Computed values

orthorhombic aluminium selenide (Imm2), (110) surface plane, 10.9 Å film by r2SCAN -> specific surface energy 0.45 J m⁻²
Ta5Cu4Ge4 (I4/m), (101) surface, 6.9 Å film by HSE12s (remark: doubtful: it includes the strain energy of another functional's geometry) -> specific surface energy 2.37 J m⁻²
CaIr2SiGe (I4mm), (100) surface, 6.2 Å film by PBEsol -> specific surface energy 1.86 J m⁻²
trigonal Pt2Rh7 (P-31m), (10-10) surface plane, 8.1 Å film by MACE-MPA-0 (machine-learned potential) -> specific surface energy 2.32 J m⁻²
tetragonal lithium aluminum telluride (I-42d), (110) surface plane, 15.7 Å film by PBEsol -> specific surface energy 0.40 J m⁻²
orthorhombic AsSZr (Immm), (100) surface plane, 3.6 Å film by r2SCAN -> specific surface energy 0.95 J m⁻²
Au2Cu (I4/mmm), (001) surface, 11.0 Å film by AM05 (remark: doubtful: it includes the strain energy of another functional's geometry) -> specific surface energy 1.11 J m⁻²
orthorhombic FeSiU (Pnma), (010) surface plane, 7.7 Å film by PBEsol -> specific surface energy 1.98 J m⁻²
rhombohedral ordered Mg0.4Zn0.6S0.6Te0.4 (R3m), (11-20) surface plane, 8.2 Å film by WC (remark: doubtful: it includes the strain energy of another functional's geometry) -> specific surface energy 0.42 J m⁻²
tetragonal Mn3MoTi2 (P4/mmm), (110) surface plane, 4.2 Å film by PBEsol -> specific surface energy 2.81 J m⁻²
hexagonal Au5Sc (P-62m), (10-10) surface plane, 8.6 Å film by r2SCAN -> specific surface energy 0.99 J m⁻²
LaAu2Zn2 (I4/mmm), (100) surface, 8.2 Å film by HSE06 (remark: doubtful: it includes the strain energy of another functional's geometry) -> specific surface energy 1.04 J m⁻²
IrCo5 (Cm), (010) surface, 7.6 Å film by HSE06 (remark: doubtful: it includes the strain energy of another functional's geometry) -> specific surface energy 1.80 J m⁻²
tetragonal GaIr2Ti (I4/mmm), (100) surface plane, 8.1 Å film by BLYP (remark: doubtful: it includes the strain energy of another functional's geometry) -> specific surface energy 1.54 J m⁻²
Nb4AlC2P (P-6m2), (11-20) surface, 7.9 Å film by HSE06 (remark: doubtful: it includes the strain energy of another functional's geometry) -> specific surface energy 2.75 J m⁻²
tetragonal Pd2Y3 (P4/mbm), (100) surface plane, 15.4 Å film by HSE06 (remark: doubtful: it includes the strain energy of another functional's geometry) -> specific surface energy 1.19 J m⁻²
orthorhombic Ga2Ir3La3 (Cmcm), (110) surface plane, 7.8 Å film by PBEsol -> specific surface energy 1.26 J m⁻²
hexagonal Mo3RbSe3 (P63/m), (10-10) surface plane, 8.0 Å film by PET-MAD-S 1.6 (machine-learned potential) -> specific surface energy 0.18 J m⁻²
trigonal Al3NiPt (P3m1), (11-20) surface plane, 6.2 Å film by PET-OMat-S (machine-learned potential) -> specific surface energy 1.43 J m⁻²
tetragonal BC3Sc3 (P4/mmm), (110) surface plane, 11.7 Å film by PET-OMat-S (machine-learned potential) -> specific surface energy 1.11 J m⁻²
trigonal Fe5Si (P-3m1), (11-20) surface plane, 7.9 Å film by WC (remark: doubtful: it includes the strain energy of another functional's geometry) -> specific surface energy 2.84 J m⁻²
tetragonal P3Y2Zr (I4/mmm), (100) surface plane, 5.8 Å film by vdW-DF3-opt1 (remark: doubtful: it includes the strain energy of another functional's geometry) -> specific surface energy 1.77 J m⁻²
hexagonal GaMg2 (P63/mmc), (10-11) surface plane, 10.6 Å film by PET-MAD-S 1.6 (machine-learned potential) -> specific surface energy 0.63 J m⁻²
orthorhombic CSi4Sn (Imm2), (100) surface plane, 3.6 Å film by PBEsol -> specific surface energy 0.85 J m⁻²